With r²SCAN+D3(BJ), we obtain for NaLiMgCl4 (P2/m, No. 10) a hole conductivity effective mass (directional harmonic mean) of 1.472 m0, a highest Γ-point phonon frequency of the simulation cell of 352.0 cm^-1 and a mixing enthalpy with respect to Cmmm Li2MgCl4 and Cmmm Na2MgCl4 of -1.012 meV per atom.
With SCAN+rVV10, we obtain for Au2AgGa (P4/mmm) (on the lattice of Pd2AgGa) a D(E) averaged from about 0.2 eV below to about 0.2 eV above EF of 0.232 states/eV per atom and an average Fermi velocity of 11.43 10⁵ m/s.